Computed values

## Si2SnGe [P4/mmm], (110) surface, 13.6 Å film
GGA-PBE results
WF: 4.39 eV

## YbSi, thin film exposing the (001) face, t ≈ 8 Å, outermost Si atoms replaced with C
GGA-PBEsol results
remark: doubtful
WF: 2.18 eV

## Ti3CoPd2Ge3 [Amm2], (010) surface, 17.2 Å film
WC results
WF: 3.71 eV

## Al, (110) film, about 7 Å thick, with Ag for the outermost Al
PW91 results
WF: 4.42 eV

## (001) alpha-MoSi2 surface [I4/mmm, No. 139], film 7.8 angstroms in thickness
DFT-LDA results
WF: 4.59 eV
measured: MoSi2 (I4/mmm): work function = 4.73 eV

## (001) α-ZrSi surface, film 5.3 angstroms in thickness
r2SCAN+rVV10 results
WF: 4.03 eV

## NiSi, thin film exposing the (010) face, t ≈ 8 Å, outermost Ni atoms replaced with Co
GGA-PBEsol results
WF: 4.96 eV

## (10-10) trigonal Hf2ZrC3 surface [P-3m1, No. 164], film 5.7 angstroms in thickness
r2SCAN+SOC results
WF: 4.14 eV